Calculated properties

We ran optB88-vdW on rev-vdW-DF2 geometries on an ordered monolayer of the phosphonic acid C7H9O3P (R-PO(OH)2 → RPO3H* + ½ H2, R = benzyl) on bare Co(0001) (3.81 molecules per nm², 2 per cell) (remark: not checked against measurements) and found that its ΔE_rxn per molecule (vs uncoated surface + gas, negative if favourable) is -2.39 eV.
We ran BEEF-vdW on rev-vdW-DF2 geometries on an ordered monolayer of the phosphonic acid C7H9O3P (R-PO(OH)2 → RPO3H* + H*, R = benzyl, H* on a surface anion) on uncoated rutile-phase TiO2(110) (packing density 5.23 molecules/nm², 2 per supercell) (remark: not checked against measurements; sensitive to the slab's thickness; not every molecule is bonded to the surface; protons moved, so the layer isn't quite the equation's product) and found that its ΔE_rxn per molecule (vs uncoated surface + gas, negative if favourable) is -1.21 eV.
When an ordered monolayer of the thiol C7H8S (R-SH → RS* + H*, R = benzyl, H* on a surface anion) on clean (-111) surface of monoclinic ZrO2 (packing density 2.25 molecules/nm², 1 per supercell) is calculated with BEEF-vdW on rev-vdW-DF2 geometries (remark: not checked against measurements), the ΔE_rxn per molecule (vs uncoated surface + gas, negative if favourable) is -1.30 eV.
We ran BEEF-vdW on rev-vdW-DF2 geometries on an ordered monolayer of the carboxylic acid C7H5F9O2 (R-COOH → RCOO* + ½ H2, R = 1H,1H,2H,2H-perfluorohexyl) on clean Cu(100) single-crystal surface (packing density 3.16 molecules/nm², 1 per supercell) (remark: not checked against measurements) and found that its ΔE_rxn per molecule (vs uncoated surface + gas, negative if favourable) is -1.06 eV and its surface work function prior to functionalisation is 4.73 eV.
We ran BEEF-vdW on rev-vdW-DF2 geometries on an ordered monolayer of the carboxylic acid C12H24O2 (R-COOH → RCOO* + ½ H2, R = undecyl) on clean Pt(111) single-crystal surface (packing density 5 molecules/nm², 1 per supercell) (remark: not checked against measurements) and found that its ΔE_rxn per molecule (vs uncoated surface + gas, negative if favourable) is -0.49 eV and its surface work function prior to functionalisation is 5.92 eV.
When an ordered monolayer of the amine C12H27N (R-NH2 → RNH2*, R = dodecyl) on clean ZrN(100) surface (packing density 3.18 molecules/nm², 1 per supercell) is calculated with optB88-vdW on rev-vdW-DF2 geometries (remark: not checked against measurements), the ΔE_rxn per molecule (vs uncoated surface + gas, negative if favourable) is -2.38 eV.
We ran BEEF-vdW on rev-vdW-DF2 geometries on an ordered monolayer of the phosphonic acid C12H27O3P (R-PO(OH)2 → RPO3H* + ½ H2, R = dodecyl) on clean NiAl(110) surface (packing density 4.33 molecules/nm², 1 per supercell) (remark: not checked against measurements) and found that its ΔE_rxn per molecule (vs uncoated surface + gas, negative if favourable) is -2.88 eV and its surface work function prior to functionalisation is 4.93 eV.
We ran BEEF-vdW on rev-vdW-DF2 geometries on an ordered monolayer of the carboxylic acid C12H25NO2 (R-COOH → RCOO* + ½ H2, R = 11-aminoundecyl) on clean Ru(0001) single-crystal surface (packing density 3.97 molecules/nm², 1 per supercell) (remark: not checked against measurements) and found that its ΔE_rxn per molecule (vs uncoated surface + gas, negative if favourable) is -1.83 eV and its surface work function prior to functionalisation is 5.23 eV.
We ran optB88-vdW on rev-vdW-DF2 geometries on an ordered monolayer of the carboxylic acid C13H26O2 (R-COOH → RCOO* + H*, R = dodecyl, H* on a surface anion) on clean MgO(100) surface (packing density 4.55 molecules/nm², 2 per supercell) (remark: not checked against measurements) and found that its ΔE_rxn per molecule (vs uncoated surface + gas, negative if favourable) is -2.95 eV.
When an ordered monolayer of the alcohol C18H38O (R-OH → RO* + H*, R = octadecyl, H* on a surface anion) on clean GaN(10-10) surface (packing density 2.43 molecules/nm², 2 per supercell) is calculated with BEEF-vdW on rev-vdW-DF2 geometries (remark: not checked against measurements), the ΔE_rxn per molecule (vs uncoated surface + gas, negative if favourable) is -3.23 eV.
We ran r2SCAN+rVV10 on rev-vdW-DF2 geometries on an ordered monolayer of the phosphonic acid C2H7O3P (R-PO(OH)2 → RPO3H* + ½ H2, R = ethyl) on clean Ta(110) single-crystal surface (packing density 3.72 molecules/nm², 2 per supercell) (remark: not checked against measurements) and found that its ΔE_rxn per molecule (vs uncoated surface + gas, negative if favourable) is -3.41 eV and its surface work function prior to functionalisation is 5.00 eV.
When an ordered monolayer of the carboxylic acid C7H5F9O2 (R-COOH → RCOO* + ½ H2, R = 1H,1H,2H,2H-perfluorohexyl) on bare Ir(111) (2.24 molecules per nm², 1 per cell) is calculated with BEEF-vdW on rev-vdW-DF2 geometries (remark: not checked against measurements; a thicker slab probably binds a little more strongly), the ΔE_rxn per molecule (vs uncoated surface + gas, negative if favourable) is -0.86 eV.
We ran rev-vdW-DF2 on an ordered monolayer of the aminosilane C11H19NSi (O-H* + R-SiMe2(NMe2) → O-SiMe2R* + HNMe2, R = benzyl) on fully OH-capped 4H-SiC(0001) surface, one OH per topmost Si (packing density 3.05 molecules/nm², 2 per supercell) (remark: not checked against measurements; on the hexagonally stacked one of this polytype's two terraces) and found that its ΔE_rxn per molecule (vs uncoated surface + gas, negative if favourable) is -0.48 eV and its monolayer formation energy per unit area from the uncoated surface and the gas (negative if favourable) is -1.5 eV/nm².
When an ordered monolayer of the phosphonic acid C6H2F5O3P (R-PO(OH)2 → RPO3H* + H*, R = pentafluorophenyl, H* on a surface anion) on bare wurtzite ZnO(10-10) (2.39 molecules per nm², 2 per cell) is calculated with rev-vdW-DF2 (remark: not checked against measurements; protons moved, so the layer isn't quite the equation's product), the ΔE_rxn per molecule (vs uncoated surface + gas, negative if favourable) is -3.57 eV and the monolayer formation energy per unit area from the uncoated surface and the gas (negative if favourable) is -8.5 eV/nm².
We ran rev-vdW-DF2 on an ordered monolayer of the carboxylic acid C7H6O2 (R-COOH → RCOO* + H*, R = phenyl, H* on a surface anion) on uncoated rutile-phase GeO2(110) (packing density 4.2 molecules/nm², 3 per supercell) (remark: not checked against measurements; sensitive to the slab's thickness) and found that its ΔE_rxn per molecule (vs uncoated surface + gas, negative if favourable) is -2.03 eV and its monolayer formation energy per unit area from the uncoated surface and the gas (negative if favourable) is -8.5 eV/nm².
When an ordered monolayer of the thiol C11H25NS (R-SH → RS* + ½ H2, R = 11-aminoundecyl) on bare RuAl(110) (5.32 molecules per nm², 2 per cell) is calculated with r2SCAN+rVV10 on rev-vdW-DF2 geometries (remark: not checked against measurements; r2SCAN+rVV10's magnetism here may be an artefact), the ΔE_rxn per molecule (vs uncoated surface + gas, negative if favourable) is -3.07 eV and the surface work function prior to functionalisation is 4.81 eV.
When an ordered monolayer of the alcohol C10H5F17O (R-OH → RO* + ½ H2, R = 1H,1H,2H,2H-perfluorodecyl) on bare TiN(100) (2.8 molecules per nm², 1 per cell) is calculated with rev-vdW-DF2 (remark: not checked against measurements), the ΔE_rxn per molecule (vs uncoated surface + gas, negative if favourable) is -1.85 eV, the monolayer formation energy per unit area from the uncoated surface and the gas (negative if favourable) is -5.2 eV/nm² and the surface work function prior to functionalisation is 3.20 eV.
When an ordered monolayer of the aminosilane C14H16F17NSi (O-H* + R-SiMe2(NMe2) → O-SiMe2R* + HNMe2, R = 1H,1H,2H,2H-perfluorodecyl) on Si(111), with one OH on each top Si atom (packing density 2.61 molecules/nm², 1 per supercell) is calculated with rev-vdW-DF2 (remark: not checked against measurements), the ΔE_rxn per molecule (vs uncoated surface + gas, negative if favourable) is -1.37 eV and the monolayer formation energy per unit area from the uncoated surface and the gas (negative if favourable) is -3.6 eV/nm².
When an ordered monolayer of the sulfonic acid C8H18O3S (R-SO3H → RSO3* + ½ H2, R = octyl) on clean Rh(111) single-crystal surface (packing density 4.02 molecules/nm², 1 per supercell) is calculated with optB88-vdW on rev-vdW-DF2 geometries (remark: not checked against measurements), the ΔE_rxn per molecule (vs uncoated surface + gas, negative if favourable) is -2.06 eV.
When an ordered monolayer of the phosphonic acid C8H19O3P (R-PO(OH)2 → RPO3H* + H*, R = octyl, H* on a surface anion) on clean α-Al2O3(1-102) surface (packing density 4.11 molecules/nm², 1 per supercell) is calculated with rev-vdW-DF2 (remark: not checked against measurements), the ΔE_rxn per molecule (vs uncoated surface + gas, negative if favourable) is -4.56 eV and the monolayer formation energy per unit area from the uncoated surface and the gas (negative if favourable) is -18.7 eV/nm².
We ran rev-vdW-DF2 on an ordered monolayer of the thiol C4H10S (R-SH → RS* + ½ H2, R = butyl) on bare CoSi2(111), ending in a Si-Co-Si trilayer (3.28 molecules per nm², 2 per cell) (remark: not checked against measurements) and found that its ΔE_rxn per molecule (vs uncoated surface + gas, negative if favourable) is -1.69 eV, its monolayer formation energy per unit area from the uncoated surface and the gas (negative if favourable) is -5.5 eV/nm² and its surface work function prior to functionalisation is 5.32 eV.
We ran rev-vdW-DF2 on an ordered monolayer of the sulfonic acid C8H18O3S (R-SO3H → RSO3* + H*, R = octyl, H* on a surface anion) on bare tetragonal SrTiO3(001), TiO2-ended (packing density 2.2 molecules/nm², 2 per supercell) (remark: not checked against measurements) and found that its ΔE_rxn per molecule (vs uncoated surface + gas, negative if favourable) is -3.22 eV and its monolayer formation energy per unit area from the uncoated surface and the gas (negative if favourable) is -7.1 eV/nm².
When an ordered monolayer of the amine C4H11N (R-NH2 → RNH2*, R = butyl) on pristine Ta-terminated θ-TaN (0001) surface (packing density 3.84 molecules/nm², 2 per supercell) is calculated with optB88-vdW on rev-vdW-DF2 geometries (remark: not checked against measurements; the uncoated surface has a lower, rebuilt form), the ΔE_rxn per molecule (vs uncoated surface + gas, negative if favourable) is -1.50 eV.
When an ordered monolayer of the phosphonic acid C12H24F3O3P (R-PO(OH)2 → RPO3H* + ½ H2, R = 12,12,12-trifluorododecyl) on clean Au(111) single-crystal surface (packing density 3.92 molecules/nm², 2 per supercell) is calculated with BEEF-vdW on rev-vdW-DF2 geometries (remark: not checked against measurements; without the herringbone reconstruction), the ΔE_rxn per molecule (vs uncoated surface + gas, negative if favourable) is -0.81 eV and the surface work function prior to functionalisation is 5.39 eV.